orthorhombic BeAg2S2 (space group Ibam, orthorhombic)
functional: r²SCANh
computed energy band gap: 1.45 eV

CsLaTe2I (space group P-3m1)
functional: r²SCAN+rVV10
computed energy band gap: 1.32 eV

tetragonal TlKCl4 (space group I41/a, tetragonal)
functional: r²SCAN+rVV10
computed energy band gap: 2.73 eV

monoclinic Zr2HgO4F2 (space group C2/m, monoclinic)
functional: r²SCANh
computed energy band gap: 4.89 eV

rhombohedral LaKSe2 (space group R-3m, rhombohedral)
functional: HSE06
computed energy band gap: 2.99 eV

double perovskite UMgBa2O6
functional: HSE06 with spin-orbit coupling
computed energy band gap: 3.63 eV

Rb7Fe2F11 (space group I4/mmm)
functional: r²SCAN+U
computed energy band gap: 2.66 eV

OsBi4I2 (space group I4/m)
functional: HSE06
computed energy band gap: 1.13 eV

monoclinic AlYBa2Se5 (space group P21/m, monoclinic)
functional: HSE06
computed energy band gap: 2.15 eV

monoclinic AlLuO3 (space group C2/c, monoclinic)
functional: HSE06
computed energy band gap: 5.40 eV

orthorhombic CrTeI (space group Imma, orthorhombic)
functional: r²SCAN+rVV10
computed energy band gap: 0.00 eV

SrPd2AuZn2 (space group Imma)
functional: r²SCAN
computed energy band gap: 0.00 eV

cubic Ni20Fe3B6 (space group Fm-3m, cubic)
functional: r²SCAN
computed energy band gap: 0.00 eV

tetragonal ZnPtIrLi (space group I4/mmm, tetragonal)
functional: r²SCAN+rVV10
computed energy band gap: 0.00 eV

rhombohedral AlMn2NaO6 (space group R3, rhombohedral)
functional: r²SCAN
computed energy band gap: 1.60 eV

CsCuCl3 (space group Pbcn)
functional: GGA-PBE
computed energy band gap: 0.65 eV
measured: CsCuCl3 (perovskite): optical gap 2.2 eV (film, direct, UV-Vis Tauc plot)

tetragonal HfPbO4 (space group I41/a, tetragonal)
functional: an optimally tuned hybrid with spin-orbit coupling
computed energy band gap: 3.45 eV

tetragonal Cr2Y2O7 (space group I41/a, tetragonal)
functional: HSE06
computed energy band gap: 2.02 eV

rhombohedral Pb3Rh3Cs (space group R-3m, rhombohedral)
functional: r²SCAN
computed energy band gap: 0.00 eV

Er2Re3Si3 (space group I4/m)
functional: r²SCAN
remark: 4f levels left out
computed energy band gap: 0.00 eV

monoclinic PtSi2As2 (space group C2, monoclinic)
functional: r²SCAN+rVV10
computed energy band gap: 0.60 eV

tetragonal SrHBr (space group P4/nmm, tetragonal)
functional: HSE06
computed energy band gap: 4.79 eV

cubic InCsBr3 (space group Fm-3m, cubic)
functional: HSE06
computed energy band gap: 1.32 eV

tetragonal NbTiFeO6 (space group P42nm, tetragonal)
functional: r²SCAN+U
computed energy band gap: 2.34 eV